{"compound": "oxygen interstitial (O_i) in low-density amorphous InGaZnO4, density 5.24 g/cc", "system": "site relaxing to an O–O peroxide dimer in the 0 charge state, with neighbors Ga at 1.93 Å and In at 2.28 Å on one end, Zn at 1.96 Å and In at 2.22 Å on the other", "method": "HSE06 hybrid DFT", "remark": "a learned potential made the glass; not checked against measurements, and a related check on crystals missed; a single hole may be bound too weakly; one site in one model; a lower form of another sort isn't counted", "effective correlation energy U_eff [eV]": -0.66}